Task: estimate the r2SCAN on r2SCAN+rVV10 geometries result for one triplet O2 molecule in Si4O5N2 in the amorphous state (at the minimum-energy site of one simulation cell, centre 3.04 Å from the closest atom of the guest-free glass, closest contact O···O = 3.00 Å) (remark: not checked against measurements; a learned potential made the glass; the search can miss sites where the gas takes an electron or reacts).
Answer: binding energy of the dissolved species in the host (free gas as zero, negative if bound) -0.09 eV

Task: estimate the ωB97M-V//ωB97X-D3(BJ) result for gaseous SiH2(OAc) (name: (acetato)dihydridosilicon) (remark: not checked against measurements).
Answer: AIE 5.87 eV

Q: What does r2SCAN+rVV10 give for pseudomorphic niobium on a bare TiN (111) surface terminated by titanium (remark: this method missed its lab check on wetting; the slab's magnetism may be an artefact)?
A: The energy cost per film atom of growing monolayer 1 from strain-free bulk metal (negative when wetting is favoured) is 0.19 eV, the layer 2 addition energy per atom, relative to the equilibrium bulk metal is 0.05 eV, the layer 3 addition energy per atom, relative to the equilibrium bulk metal is 0.08 eV, the energy per unit area to cover the bare substrate with one monolayer taken from the bulk metal is 0.40 J/m2 and the adsorption energy per atom of the first monolayer, free-atom reference (positive = exothermic) is 6.57 eV.

Task: estimate the r2SCAN+rVV10 result for single Bi atom on a freestanding h-BN monolayer with a tetravacancy made by removing one boron atom and its three nearest neighbours (in its adsorbed configuration) (remark: this method missed its lab check).
Answer: out-of-plane distance from the centre plane of the sheet 1.94 Å

Q: What does ωB97M-V/SMD//B3LYP-D4 with no outer waters give for the aqueous conversion of [Zn(C2H3N3)(H2O)5]²⁺ (octahedral, singlet, ligand bound by 1 ring N, protonated at ring N) to [Zn(C2H3N3)(H2O)4]²⁺ (trigonal bipyramidal, singlet, ligand bound by 1 ring N, protonated at ring N) (balanced by liquid water; ligand, in any protonation state: 1,2,4-triazole) (remark: not checked against measurements)?
A: The ΔG° at 25 °C is 13.0 kJ mol⁻¹.

Q: What does r2SCAN+rVV10 give for methoxo(methyl)bis(methylcyclopentadienyl)hafnium adsorbed on a full inhibitor layer of trimethoxy(propyl)silane (bound by Si(nPr)(OMe)3 + H* → SiC5H13O2* + CH4O; 2.5 per nm²) on amorphous HfO2 with 6.7×10¹⁴ OH/cm² (1.19 nm² supercell) (remark: not checked against measurements; one patch of a glass that a learned potential made)?
A: The E_ads of the molecule (negative = bound) is -0.83 eV.

Q: What does ωB97X-D3(BJ) give for gaseous SbOCl3⁺ (doublet, cation of: trichlorooxoantimony)?
A: The Sb partial atomic charge (Hirshfeld) is 0.80 e, the O partial atomic charge (Hirshfeld) is -0.06 e, the net charge on each Cl atom from Hirshfeld population analysis is 0.09 e, the Hirshfeld spin density on Sb is 0.04, the Hirshfeld spin density on O is 0.95 and the Hirshfeld N_α − N_β for each Cl atom is 0.00.

Q: What does r2SCAN+rVV10 give for a stack of α-In2Se3-type Ga2Se3 (fourfold side down), α-In2Se3-type Ga2Se3 (fourfold side down) and α-In2Se3-type Ga2Se3 (fourfold side up) (bottom to top) in AbBcA BaAcB AcBbA stacking (sites lettered from the bottom, anions in capitals) (remark: not checked against measurements)?
A: The ⟨φ⟩_2 − ⟨φ⟩_1 (layer averages of the electrostatic potential at the atoms, numbered from the lowest layer) is -1174.9 mV, the electron transfer into layer 2 from the underlying layer 1 is -2.77 ×10¹² cm⁻², the ⟨φ⟩_3 − ⟨φ⟩_2 (layer averages of the electrostatic potential at the atoms, numbered from the lowest layer) is -1.2 mV and the electron transfer into layer 3 from the underlying layer 2 is -0.05 ×10¹² cm⁻².

Task: estimate the r2SCAN+rVV10 on rescaled rev-vdW-DF2 geometries result for Sn in place of one Si atom 0.4 Å below the Si-terminated NbSi2(10-12) surface (remark: the same calculation in rev-vdW-DF2 missed its lab check on pure metals).
Answer: E_sub (Sn replacing Si, solid α-Sn and solid Si references) -0.19 eV and segregation energy E_seg with respect to the same type of site at a depth of 4.1 Å (negative if this site is favoured) -1.69 eV

Q: What does transition-state theory with Eckart tunneling on PW6B95-D3(BJ)//ωB97X-D3(BJ) give for gas-phase ligand exchange between Sn(CH3)4 and AlH3 to form SnH(CH3)3 and AlH2(CH3) (remark: not checked against measurements)?
A: The log₁₀ of the rate coefficient in cm³ molecule⁻¹ s⁻¹ at 100 °C in the high-pressure limit is -15.7, the log₁₀ of the rate coefficient in cm³ molecule⁻¹ s⁻¹ at 200 °C in the high-pressure limit is -15.2, the log₁₀ of the rate coefficient in cm³ molecule⁻¹ s⁻¹ at 300 °C in the high-pressure limit is -14.8 and the log₁₀ of the rate coefficient in cm³ molecule⁻¹ s⁻¹ at 400 °C in the high-pressure limit is -14.6.

Task: estimate the detailed balance with unit sticking on optB88-vdW//rev-vdW-DF2 result for chlorine adatom on the (100) face of CoSi with both cobalt and silicon in the terminating layer (remark: the same calculation in rev-vdW-DF2 missed its lab check on binding energies).
Answer: log10 of the rate constant for desorption in s⁻¹ at 200 °C -21.6, log10 of the rate constant for desorption in s⁻¹ at 300 °C -15.4 and log10 of the rate constant for desorption in s⁻¹ at 400 °C -11.0

Q: What does optB88-vdW//rev-vdW-DF2 give for the reaction SiOCH(CH3)2* → CH3CH(CH3)O* + Si* on Si-terminated C49-TiSi2(021) (axes a < c < b) (remark: not checked against measurements)?
A: The reaction energy for separately adsorbed reactants and products is -0.33 eV.

Task: estimate the scalar-relativistic r2SCAN result for a free pair of neutral sulfur and molybdenum atoms (lowest-lying state found, unrestricted orbitals).
Answer: ⟨S²⟩ at 0.5 Å 0.00, ⟨S²⟩ at 0.6 Å 2.00, ⟨S²⟩ at 0.7 Å 2.01, ⟨S²⟩ at 0.8 Å 2.01, ⟨S²⟩ at 0.9 Å 2.01 and ⟨S²⟩ at 1 Å 0.00

Q: What does ωB97M-V//ωB97X-D3(BJ) give for the reaction of InCl3 with SiHCl3 to form In(SiCl3)Cl2 and HCl in the gas phase (remark: not checked against measurements)?
A: The heat of reaction ΔH at 298 K is 69.2 kJ mol⁻¹, the free enthalpy of reaction Δ_rG at 100 °C and 1 bar is 72.3 kJ mol⁻¹, the free enthalpy of reaction Δ_rG at 200 °C and 1 bar is 74.0 kJ mol⁻¹, the free enthalpy of reaction Δ_rG at 300 °C and 1 bar is 75.8 kJ mol⁻¹ and the free enthalpy of reaction Δ_rG at 400 °C and 1 bar is 77.5 kJ mol⁻¹.

Q: What does r2SCAN ΔSCF on r2SCAN+rVV10 geometries give for a surface Si atom (bonded to 3 Si, and to O of the adsorbate; 1.5 Å below the adsorbate-free surface's top heavy atom) beside reacted acetone (turned into C3H7O (with H from the slab, on Si)) on OH/H-terminated Si(100)-(2×1) (one of each per dimer, all OH on the same side of the dimer row) (surface coverage 0.85 nm⁻²) (remark: other products may be lower)?
A: The BE(Si 2p3/2) relative to E_vac of the surface prior to adsorption (single-line experimental calibration) is 104.31 eV, the Si 2p3/2 binding energy shift relative to the substrate peak is 0.74 eV, the Si 2p3/2 CLS in the initial-state approximation, relative to the substrate peak is 0.38 eV and the relaxation contribution to the Si 2p3/2 chemical shift with respect to the substrate peak is 0.36 eV.

Task: estimate the r2SCAN meta-GGA result for an O atom (bonded to 1 In and 2 Ga; 3.54 Å from the defect) at an O vacancy holding one H (charge -1; as H on metal; the missing O was bonded to 1 Ga and 3 Zn; nearest metals Zn at 1.7 Å, Zn at 1.8 Å, Zn at 2.3 Å, Ga at 2.8 Å and In at 3.5 Å) in amorphous 1:2:1 indium-gallium-zinc oxide (remark: such values missed their lab check; a learned potential made the glass; metals trap two of the electrons, and in HSE06 such forms are almost never as stable as charge +1).
Answer: ¹⁷O quadrupolar coupling constant C_Q 5.81 MHz and quadrupolar asymmetry 0.34

Q: What does scalar-relativistic r2SCAN give for a free pair of neutral boron and bromine atoms (lowest-energy electronic solution found)?
A: The ΔE from the lowest to the next-lowest electronic configuration found at R = 0.4 Å is 0.36 eV, the ΔE from the lowest to the next-lowest electronic configuration found at R = 0.45 Å is 0.34 eV, the ΔE from the lowest to the next-lowest electronic configuration found at R = 0.5 Å is 0.24 eV, the ΔE from the lowest to the next-lowest electronic configuration found at R = 0.6 Å is 0.29 eV, the ΔE from the lowest to the next-lowest electronic configuration found at R = 0.7 Å is 0.27 eV and the ΔE from the lowest to the next-lowest electronic configuration found at R = 0.8 Å is 0.61 eV.

Task: estimate the harmonic transition-state theory on optB88-vdW//rev-vdW-DF2 result for the reaction of surface-bound MoF6 with one hydrogen adatom that leaves MoF5 and HF adsorbed on the Mo/N-terminated (001) face of beta-phase Mo2N (remark: the same calculation in rev-vdW-DF2 missed its lab check on barriers; the saddle has no imaginary mode on a rigid slab; a lower path, on which other bonds change too, may exist).
Answer: log10 of the site-normalized forward rate constant in s⁻¹ at unit coverages, 200 °C -1.9, log10 of the site-normalized forward rate constant in s⁻¹ at unit coverages, 300 °C 0.3 and log10 of the site-normalized forward rate constant in s⁻¹ at unit coverages, 400 °C 1.8

Q: What does rev-vdW-DF2 give for the elementary step CH2CH* + * → CH2* + CH* on Ir(111) (remark: this method missed its lab check)?
A: The activation energy (E_a) relative to the adsorbed reactant state is 1.17 eV.

Task: estimate the r2SCAN-D4//ωB97X-D3(BJ) result for the gas-phase dissociative electron attachment e⁻ + BCl(NH2)2 → BCl(NH2) + NH2⁻ (remark: not checked against measurements).
Answer: thermochemical onset at 0 K 4.64 eV

Task: estimate the r2SCAN meta-GGA result for amorphous indium zinc oxide (In:Zn = 2:1 in atomic ratio) with interstitial hydrogen (charge -1, hydroxyl O bonded to In at 2.17 and 2.23 Å, next O at 1.79 Å from H) (remark: a learned potential made the glass; this method's wavenumbers just missed their lab check).
Answer: O-H stretching vibration wavenumber without anharmonic correction 3299 cm-1, bond length d(O-H) 0.986 Å and QTAIM charge of H 0.60 e

Task: estimate the PBE0-D3(BJ)//ωB97X-D3(BJ) result for SiCl⁻ formation by electron attachment to gas-phase SiOCl with loss of a neutral oxygen atom (remark: not checked against measurements).
Answer: thermochemical onset at 0 K 4.18 eV

Task: estimate the ωB97M-V//ωB97X-D3(BJ) result for gaseous SiClI (name: chloroiodosilylene) (remark: not checked against measurements).
Answer: vertical electron affinity 1.13 eV, EA (adiabatic) 1.43 eV and vertical detachment energy (VDE) of the anion 1.57 eV

Task: estimate the transition-state theory on ωB97M-V//r2SCAN+rVV10 result for the reaction O-H* + Ru(tmm)(CO)3 → O-Ru(CO)3(tmm·H)* (Ru(tmm)(CO)3 = tricarbonyl(trimethylenemethane)ruthenium) on amorphous InGaZnO4 with 6.9×10¹⁴ OH/cm² (1.16 nm² slab cell, gas phase at 10 Pa) (remark: r2SCAN+rVV10 missed its lab check on sticking probabilities; a lower path may exist; one patch of a glass that a learned potential made; the product can fall back, so it assumes a further step that takes 1 s; the saddle may be that of another motion; the slab has a lower form).
Answer: log10 of the net rate per site in s⁻¹ at 150 °C, ignoring competing reactions -7.9, log10 of the net rate per site in s⁻¹ at 250 °C, ignoring competing reactions -7.3, log10 of the net rate per site in s⁻¹ at 350 °C, ignoring competing reactions -8.3 and log10 of the net rate per site in s⁻¹ at 450 °C, ignoring competing reactions -9.0

Q: What does r2SCAN meta-GGA give for the H_i–V_Zr complex in m-zirconium oxide (C1 geometry, q = -3) (remark: the structure may be metastable in r2SCAN)?
A: The bond length r(H–O) in the defect centre is 0.984 Å, the H···A distance (A = nearest acceptor faced by the defect H, here O) is 1.834 Å and the total spin moment m_spin is 0 μ_B.

Q: What does r2SCAN-D4/SMD//B3LYP-D4 with 12 explicit outer waters give for the complex formation equilibrium [Cr(H2O)6]³⁺ + C2H6O7P2²⁻ ⇄ [Cr(C2H6O7P2)(H2O)4]⁺ + 2 H2O in aqueous medium (ligand, in any protonation state: 1-hydroxyethane-1,1-diphosphonate) (remark: the same calculation in ωB97M-V/SMD missed its lab check; the method's mean absolute error on like measurements is 1.9 log units)?
A: The log₁₀ K_bind (25 °C) is 9.3.

Task: estimate the r2SCAN-D4/SMD//B3LYP-D4 result for Ge-O bond breaking by OH⁻(aq) in GeO2 modeled as a Ge(OH)F2-OGe(OH)3 cluster (3 extra explicit H2O, [etchant] = 1 M, associative alternative to the lowest pathway found) (remark: this method missed its lab check).
Answer: ΔG‡(25 °C, largest rise from reactants or any earlier minimum) 46.9 kJ mol⁻¹

Q: What does PBE0-D3(BJ)/SMD//B3LYP-D4 with no outer waters and a literature proton hydration energy give for the aqueous half-reaction [Cu(C4H4O6)(H2O)3] + e⁻ ⇌ [Cu(C4H4O6)(H2O)2]⁻ + H2O (ligand, in any protonation state: L-tartrate) (remark: the same calculation in ωB97M-V/SMD missed its lab check; the method's mean absolute error on like measurements is 0.38 V)?
A: The standard half-cell reduction potential versus SHE is 0.03 V.

Q: What does transition-state theory on r2SCAN+rVV10 give for the reaction C4H12NOSi* + H* → C4H13NOSi at a full inhibitor layer of bis(dimethylamino)dimethylsilane (bound by SiMe2(NMe2)2 + H* → SiC4H12N* + C2H7N; 1.8 per nm²) on amorphous Al2O3 with 7.2 OH per nm² (1.11 nm² cell) (remark: this method missed its lab check on layers' densities and losses; one patch of a glass that a learned potential made; the slab has a lower form)?
A: The Arrhenius E_a,fwd at 250 °C is 0.34 eV, the log10 of the forward pre-exponential factor (in s⁻¹) at 250 °C is 12.9, the log10 of the forward rate constant in s⁻¹ at 250 °C is 9.7, the log10 k_r (reverse reaction, k_r in s⁻¹) at 250 °C is 12.7, the E_a,des of the gaseous product at 250 °C (Arrhenius) is 1.29 eV and the log10 A (s⁻¹) for desorption of the gaseous product at 250 °C is 18.9.

Task: estimate the r2SCAN+rVV10 result for the reaction CH3(g) + H* → CH4(g) (abstraction by a radical) at a surface C atom on 4H-SiC(000-1):H (0.98 nm² surface cell).
Answer: ΔZPE‡ (transition state minus adsorbed state) -0.06 eV, zero-point vibrational contribution to the energy of the activated complex, relative to the separated reactants -0.03 eV, ZPE correction to the adsorption energy of the unreacted adsorbed state 0.03 eV and zero-point energy correction to the reaction energy from the separated reactants to the separated products 0.11 eV

Q: What does r2SCAN meta-GGA give for Al substituting for Ir at the Σ3 (111)[1-10] symmetric tilt grain boundary in IrAl with the CsCl structure (antisite at the lowest-energy site, one per 0.62 nm²)?
A: The d_min(Al-Ir) at the antisite atom is 2.40 Å, the nearest-neighbour Al-Al distance of the antisite atom is 2.61 Å, the Al-antisite Bader charge is 1.70 e and the Voronoi atomic volume of the antisite Al atom is 15.3 Å³.

Q: What does HSE06 on r2SCAN geometries (VASP) give for Ti on Ge's site at the I3 (T2) stacking fault on (0001) in Ge (P63/mmc) (charge 0) (remark: not checked against measurements)?
A: The segregation energy at the site closest to the fault plane (negative = bound) is 0.081 eV and the minimum segregation energy among sites near the fault, negative if attractive is 0.065 eV.